Simulation summary

Task: estimate the r²SCAN+rVV10 result for AlSeCl (Pnnm).
Answer: net magnetic moment μ 0.0 μ_B/atom

Task: estimate the r²SCAN+U fit to orders, mean field result for iron scandium fluoride (FeScF6) (R-3) (transition: Néel).
Answer: mean-field Néel temperature T_N from energy mapping 7 K

Task: estimate the r²SCAN+U+rVV10 result for BaNi3V2O8(OH)2 (R-3m).
Answer: enthalpy of formation -2.0 eV/atom

Q: What does r²SCAN+rVV10 give for Nb9O18I10 (C2/m) (spin polarisation off)?
A: The B0 is 22 GPa.